DFT results

RPBE predicts that a perfect crystal of C11b WSi2 (pulled normal to (112) at 0 K with the lateral lattice held and no shear, in its smallest cell, which allows no slip, tension positive) has a normal stress (at 15.75% strain) of 32.5 GPa, a normal stress (at 16.5% strain) of 32.2 GPa, a normal stress (at 18% strain) of 31.3 GPa, a normal stress (at 21% strain) of 28.6 GPa and a normal stress (at 24% strain) of 26.2 GPa.

GGA-PBEsol predicts that interstitial C at the Σ5 (310)[001] symmetric tilt grain boundary in fcc Cu (GB doped with 1 C per 0.20 nm², tension along z (GB normal) at 0 K, ε_xx = ε_yy = 0, 40-site bicrystal, min. width 3.6 Å, inter-GB distance 12 Å, ε_zz referred to the undoped bicrystal length, σ_zz > 0 for tension) has a normal stress (at 16.5% strain) of 17.2 GPa and a normal stress (at 18% strain) of 12.1 GPa.

r²SCAN gives a perfect crystal of bcc Mo (pulled normal to (431) at 0 K with the lateral lattice held and no shear, in its smallest cell, which allows no slip, tension positive) a normal stress (at 18% strain) of 40.6 GPa, a normal stress (at 21% strain) of 42.6 GPa, a normal stress (at 24% strain) of 43.9 GPa, a normal stress (at 27% strain) of 44.6 GPa, a normal stress (at 30% strain) of 44.9 GPa and a normal stress (at 30.75% strain) of 44.9 GPa.

GGA-PBEsol gives Bi substituting for Au at the Σ7 (321)[-111] symmetric tilt grain boundary in fcc Au (GB doped with 1 Bi per 0.32 nm², tension along z (GB normal) at 0 K, ε_xx = ε_yy = 0, 44-site bicrystal, min. width 5.1 Å, inter-GB distance 12 Å, ε_zz referred to the undoped bicrystal length, σ_zz > 0 for tension) a normal stress (at 0% strain) of -4.0 GPa, a normal stress (at 3% strain) of 1.6 GPa, a normal stress (at 6% strain) of 5.8 GPa, a normal stress (at 9% strain) of 8.4 GPa, a normal stress (at 12% strain) of 9.7 GPa and a normal stress (at 12.75% strain) of 10.0 GPa.

RPBE gives cadmium substituted into the Σ9 (221)[1-10] symmetric tilt grain boundary of fcc aluminum (GB doped with 1 Cd per 0.48 nm², tension along z (GB normal) at 0 K, ε_xx = ε_yy = 0, 80-site bicrystal, min. width 5.6 Å, inter-GB distance 14 Å, ε_zz referred to the undoped bicrystal length, σ_zz > 0 for tension) a normal stress (at 13.5% strain) of 4.7 GPa and a normal stress (at 15% strain) of 5.1 GPa.

GGA-PBEsol predicts that Zr substituting for Al at the Σ5 (210)[001] symmetric tilt grain boundary in CsCl-type NiAl (GB doped with 1 Zr per 0.37 nm², tension along z (GB normal) at 0 K, ε_xx = ε_yy = 0, 88-site bicrystal, min. width 5.7 Å, inter-GB distance 14 Å, ε_zz referred to the undoped bicrystal length, σ_zz > 0 for tension) (remark: not fully relaxed) has a normal stress (at 15.75% strain) of 13.5 GPa, a normal stress (at 16.5% strain) of 13.6 GPa, a normal stress (at 18% strain) of 13.3 GPa, a normal stress (at 21% strain) of 13.6 GPa and a normal stress (at 24% strain) of 13.8 GPa.